## C12H18Dy2N2NiO20 [P-1, no. 2]
r2SCAN+U+rVV10 shifted to the HSE06 gap results
remark: 4f levels left out
lowest photon energy with direct absorption coefficient α_dir ≥ 1 μm⁻¹: 5.49 eV
computed blueshift of the absorption onset from the bandgap: 0.94 eV
lowest photon energy with direct absorption coefficient α_dir ≥ 10 μm⁻¹: 6.49 eV
coefficient of direct absorption for 589 nm light: 0.00 per μm
ideal solar conversion efficiency of a 0.5 micron thick PV cell without phonon-assisted absorption: 0.0 %

## CaMnO2 [R-3m]
r2SCAN+U shifted to the HSE06 gap results
lowest photon energy with direct absorption coefficient α_dir ≥ 1 μm⁻¹: 4.49 eV
computed blueshift of the absorption onset from the bandgap: 0.52 eV
lowest photon energy with direct absorption coefficient α_dir ≥ 10 μm⁻¹: 5.66 eV
coefficient of direct absorption for 589 nm light: 0.00 per μm
ideal solar conversion efficiency of a 0.5 micron thick PV cell without phonon-assisted absorption: 0.0 %

## RbHClF [Ima2, no. 46]
r2SCAN shifted to the HSE06 gap results
lowest photon energy with direct absorption coefficient α_dir ≥ 1 μm⁻¹: 6.54 eV
computed blueshift of the absorption onset from the bandgap: 0.13 eV
lowest photon energy with direct absorption coefficient α_dir ≥ 10 μm⁻¹: 7.78 eV
coefficient of direct absorption for 589 nm light: 0.00 per μm
ideal solar conversion efficiency of a 0.5 micron thick PV cell without phonon-assisted absorption: 0.0 %

## C8H14N2O2 [P-1, no. 2]
r2SCAN+rVV10 shifted to the HSE06 gap results
lowest photon energy with direct absorption coefficient α_dir ≥ 1 μm⁻¹: 4.30 eV
computed blueshift of the absorption onset from the bandgap: 0.03 eV
lowest photon energy with direct absorption coefficient α_dir ≥ 10 μm⁻¹: 4.34 eV
coefficient of direct absorption for 589 nm light: 0.00 per μm
ideal solar conversion efficiency of a 0.5 micron thick PV cell without phonon-assisted absorption: 0.0 %